First-principles data

amorphous In-Ga-Zn oxide (In:Ga:Zn = 1:3:2), O atom (bonded to 1 In and 2 Zn; 2.68 Å from the defect) at interstitial H (charge -1; as H on metal; nearest metals Zn at 1.8 Å, In at 2.0 Å, Zn at 2.6 Å, Ga at 2.8 Å and Ga at 2.9 Å)
functional: LAK on r2SCAN geometries
remark: such values missed their lab check; a learned potential made the glass; usually not the lowest form at this charge
C_Q (e²qQ/h) of ¹⁷O: -3.66 MHz

COOH adsorbed on the (111) face of rhodium already covered with 1.9 cyclopentadienyl ligands per square nanometer, 1.57 nm² surface supercell
functional: optB88-vdW//rev-vdW-DF2
remark: the same calculation in rev-vdW-DF2 missed its lab check on clean surfaces
ΔE_form with H2O, CH4 and H2 gases as the energy reference: 0.99 eV

amorphous HfO2 film on amorphous In3GaZn2O8, Ga atom (bonded to 4 O at 1.79 to 1.94 Å; 2.4 Å from the defect's centre; 1.1 Å into the amorphous In3GaZn2O8 from the interface) at an O vacancy (charge +2; 0.5 Å into the amorphous In3GaZn2O8 from the interface) in a stack
functional: HSE06 ΔSCF
remark: atoms' shifts narrowly missed their lab check; one small model of the interface; includes a wider rearrangement of the stack
Ga 2p core-level shift relative to the same atom in the defect-free structure: 0.55 eV

hydroxylated α-Al2O3(0001) surface with 15.3 nm⁻² of bridging OH, reaction O-WF5* + H2O → O-WF4(OH)* + HF (co-reactant's ligand exchange; following O-H* + WF6 → O-WF5* + HF; the grafted W is bonded to one O of the surface), 1.37 nm² surface cell
functional: r2SCAN+rVV10
remark: this method missed its lab check on barriers
E_act (adsorbed reactants → TS): 0.94 eV
ΔE‡ relative to separated reactants: 0.21 eV

α-AlF3(01-12) with one extra AlF3 formula unit, reaction Al(acnac)* + F* + Hacnac(g) → Al(acnac)2* + HF(g) (acnac = 4-iminopent-2-en-2-olate) at the added Al atom (originally bonded to 5 F), surface unit cell of 1.92 nm²
functional: ωB97M-V//r2SCAN+rVV10
remark: not checked against measurements; a state may be metastable
ΔE of ligand uptake: -0.61 eV

amorphous SiO2 with 4.1 OH per nm², band of the O-H stretch of hydrogen-bonded OH bonded to Si (the 3rd highest in wavenumber of 3 such; one mode per cell) at the reacting site after the step O-H* + SiMe3(OMe) → O-SiMe2(OMe)* + CH4, 1.5 nm² cell
functional: r2SCAN+rVV10
remark: such values missed their lab check in r2SCAN+rVV10; one small patch, and a learned potential made the glass; the product may have lower forms; rough for a hydrogen-bonded group
fundamental frequency in the Morse oscillator model: 2894 1/cm

hydroxylated w-ZnO(0001) with a bridging OH coverage of 5.6 nm⁻², O atom (in C9H21O3Ti; bonded to C and Ti, and to Zn of the surface) of the adsorbed product of the step O-H* + Ti(OiPr)4 → O-Ti(OiPr)3* + iPrOH, adsorbate coverage of 0.92 per nm²
functional: PBEsol ΔSCF on r2SCAN+rVV10 geometries
remark: its lab check passed, but had no case like this; the slab has an unscreened polarization field; the slab's own field lowers the top's lines by roughly 0.2 eV against the substrate's; the product may have lower forms
binding energy Eb of the oxygen 1s level with respect to the vacuum level of the surface without adsorbates (calibrated to one measured line): 534.20 eV
oxygen 1s core-electron binding energy shift (ΔCEBE) from the same level in the substrate: 0.68 eV

cubic scandium oxide (Ia-3, No. 206), Co_{i} defect
functional: G0W0@r2SCAN + r2SCAN relaxation energies
remark: a lower state may be missing; less sure for a partly filled d or f shell; a charge may not be stable; the host's gap may be too narrow; not converged with the cell's size; not checked against measurements
ε(2-/-) − Ev: 6.14 eV
ε(3-/2-) − Ev: 6.20 eV

ZnO (hexagonal, P63mc) with 2.78% Pb occupancy on the Zn site (1.2×10²¹ cm⁻³), without spin-orbit coupling, periodic arrangement of neutral dopant atoms, undoped bulk r2SCAN cell dimensions
functional: TASK on r2SCAN geometries
remark: not checked against measurements; one dopant per cell can't show mixed charge states
no. of free carriers per dopant (host conduction or valence band): 0.00

amorphous In-Zn oxide (In:Zn = 1:2), Zn atom (with a share of the trapped electrons; neighbours O at 1.92, 1.98 and 2.10 Å; nearest metal Zn at 2.39 Å; 1.83 Å from the defect) at an O vacancy (charge 0; the missing O was bonded to 1 In and 3 Zn; nearest metals Zn at 1.7 Å, Zn at 1.8 Å, In at 2.2 Å, Zn at 2.7 Å and In at 3.0 Å)
functional: DFT-r2SCAN
remark: such values missed their lab check; a learned potential made the glass; it may ionize in a larger cell; includes a lasting rearrangement of the glass
zinc-67 quadrupolar coupling C_Q: 21.2 MHz
EFG asymmetry parameter η: 0.61

hexagonal Ti2AlN (P63/mmc, No. 194), Cl bound to the Al vacancy, Cl coordinated by 3 Ti
functional: PBEsol on rescaled r2SCAN geometries
remark: not checked against measurements
interstitial Cl–vacancy binding energy without zero-point correction (positive = attractive): 3.74 eV
vacancy trap binding energy for the chlorine interstitial (attraction positive, r2SCAN ZPVE included): 3.76 eV

hexagonal titanium (P63/mmc, No. 194), unsupported 0.23-nm-thick nanosheet with (0001) faces, made, conduction along [1-100] at 300 K, thickness of 1 atomic plane
functional: DFT-r2SCAN
remark: not checked against measurements; magnetic here, unlike the bulk, perhaps spuriously
width-normalized ballistic conductance at ΔEF = -0.2 eV: 5.02 G₀/nm
width-normalized ballistic conductance at ΔEF = -0.1 eV: 5.09 G₀/nm
width-normalized ballistic conductance at ΔEF = +0.1 eV: 4.89 G₀/nm
width-normalized ballistic conductance at ΔEF = +0.2 eV: 4.73 G₀/nm

Si(100)-(2×1), with one F on each dimer atom, one impact of a neutral 75 eV Ar atom, incident along the normal, aimed at a point 0.1 Å from the middle of the widest gap between the top atoms, on a line that passes 1.89 Å from Si 1.2 Å below the top and 0.15 Å from Si 2.5 Å below the top, slab at 0 K, depths below the host's highest atom, negative above it
functional: r2SCAN molecular dynamics
remark: one trajectory, not a mean
projectile nearest-neighbour distance after 504.9 fs: 2.70 angstrom

dangling bond on twofold Al-coordinated O with H added near the interface between amorphous Al2O3 and a WSe2 monolayer, a-Al2O3 side of interface 1, d = 1.5 Å
functional: HSE06+D3(BJ)
remark: one site in one model; a lower structure may be missing; not checked against measurements
binding energy (positive if bound) relative to interstitial H 4.8 Å into the amorphous Al2O3 (Fermi level at the VBM of monolayer WSe2): 1.92 eV
binding energy (positive if bound) relative to interstitial H 4.8 Å into the amorphous Al2O3 (Fermi level at mid-gap of monolayer WSe2): 1.92 eV
binding energy (positive if bound) relative to interstitial H 4.8 Å into the amorphous Al2O3 (Fermi level at the CBM of monolayer WSe2): 1.54 eV

amorphous indium gallium zinc oxide with an atomic ratio of In:Ga:Zn = 1:1:2, O atom (bonded to 1 In, 1 Ga and 2 Zn; 3.26 Å from the defect) at interstitial H (charge +1; as a hydroxyl; nearest metals Zn at 2.4 Å, Zn at 2.6 Å, Zn at 2.8 Å, Ga at 2.9 Å and In at 3.0 Å)
functional: HSE06 on r2SCAN geometries
remark: such values missed their lab check; a learned potential made the glass; includes a lasting rearrangement of the glass
C_Q (e²qQ/h) of ¹⁷O: 3.16 MHz

O vacancy with added Cl near the amorphous ZrO2/amorphous Al2O3 interface, a-Al2O3 side of interface 1, d = 0.1 Å
functional: DFT-HSE06
remark: one site in one model; the glass itself may hold the carrier; this method missed its lab check
+1/0 CTL referenced to the VBM of amorphous ZrO2: 4.54 eV
0/-1 CTL referenced to the VBM of amorphous ZrO2: 4.97 eV